Computed values

HSE06 on r2SCAN geometries run on am-InGaZnO4, In atom (neighbours O at 2.06, 2.07, 2.12, 2.17, 2.34 and 2.55 Å; nearest metal Ga at 2.89 Å; 3.3 Å from the defect) at interstitial H (charge 0; as H on metal; nearest metals Zn at 1.8 Å, Zn at 2.3 Å, In at 3.2 Å, Ga at 3.2 Å and In at 3.3 Å) (remark: a learned potential made the glass; the structure isn't a minimum in HSE06; this method's Ga and In couplings were 30 to 70% too small in two measured radicals; the isotropic part lacks core polarization; this form is never the stable one in HSE06) finished: ¹¹⁵In Fermi contact hyperfine coupling = -16.1 MHz, ¹¹⁵In A-tensor principal value (smallest by absolute value) = -15.7 MHz, ¹¹⁵In hyperfine coupling tensor principal component (intermediate in magnitude) = -16.2 MHz, largest-magnitude principal value of the ¹¹⁵In hyperfine tensor = -16.4 MHz